Computed values

Si(HPO4)2 (P1), (001) surface by r2SCAN+rVV10 => surface energy σ 0.3 J/m²
Ba5Ge3 (P4/ncc), (001) surface by r2SCAN (remark: perhaps lowered by a distortion) => surface energy σ 0.5 J/m²
Au2SiSe3 (#9), (11-1) surface by PBEsol => surface energy σ 0.2 J/m²
Nb4Li2O11 (#15), (31-3) surface by r2SCAN => surface energy σ 0.9 J/m²
ScCu2O4 (#15), (101) surface by r2SCAN+U => surface energy σ 1.5 J/m²
OsZrP (#189), (21-31) surface by r2SCAN => surface energy σ 2.0 J/m²
Ga2Ir5La2 (#166), (0001) surface by r2SCAN => surface energy σ 1.7 J/m²
HfCo2Si2 (I4/mmm), (116) surface, no spin by r2SCAN => surface energy σ 2.3 J/m²
CoFeMnTi (#216), (111) surface by r2SCAN => surface energy σ 2.4 J/m²
AlPdLi2 (#131), (113) surface by r2SCAN => surface energy σ 1.1 J/m²
Ir3GeSi2 (#62), (021) surface by r2SCAN => surface energy σ 1.8 J/m²
Ca3HfSnO7 (Cc), (100) surface by r2SCAN => surface energy σ 1.0 J/m²
W2NbB (#59), (111) surface by r2SCAN => surface energy σ 3.4 J/m²
PtBaSi (#198), (201) surface by r2SCAN => surface energy σ 1.0 J/m²
NiCu6Ge (P4/mmm), (111) surface, no spin by r2SCAN => surface energy σ 1.5 J/m²
Ca2BaH6 (#189), (10-12) surface by r2SCAN => surface energy σ 0.5 J/m²